Calculated properties

According to r2SCAN meta-GGA, CrMoCN (11-20) (P3m1) (slab thickness = 4.2 Å) has a work function of 4.19 eV.
At the BEEF-vdW level, a (001) film of Mg4Y3Cu2 (about 8 Å thick (on the ordered crystal's own axes), with Lu for the outermost Y) shows a work function of 3.43 eV.
According to r2SCAN meta-GGA, the (110) facet of gold zinc germanide AuZnGe (F-43m) (slab thickness = 8.6 Å) has a work function of 4.61 eV.
At the BLYP level, intermetallic Y2IrNi (110) (Fm-3m) (slab thickness = 9.5 Å) shows a work function of 2.38 eV.
At the BEEF-vdW level, intermetallic NbVMo3 (001) (Cmcm) (slab thickness = 6.6 Å) shows a work function of 4.80 eV.
According to r2SCAN meta-GGA, the (0001) facet of platinum gallium silicide Pt6Ga8Si (R-3) (slab thickness = 10.5 Å) has a work function of 4.23 eV.
At the DFT-LDA level, the (100) facet of hafnium cobalt silicide HfCoSi (P4/nmm) (slab thickness = 7.4 Å) shows a work function of 4.04 eV.
According to DFT (PBEsol), La3Ni2N3P2 (100) (I4/mmm) (slab thickness = 3.8 Å) has a work function of 2.41 eV.